DFT results

| Formula | System | Method | Remark | Reaction energy (from the separated reactants to the separated products) [eV] | Reaction energy (from the separated reactants to the adsorbed products, before desorption) [eV] | Desorption energy of the gaseous product [eV] |
|---|---|---|---|---|---|---|
| hydroxylated bixbyite In2O3(111) with 3.4×10¹⁴ cm⁻² bridging OH groups | reaction O-H* + HfCl4 → O-HfCl3* + HCl (first ligand exchange), surface supercell of 1.78 nm² | ωB97M-V//r2SCAN+rVV10 | not checked against measurements; other bonds change too | -1.10 | -1.49 | 0.39 |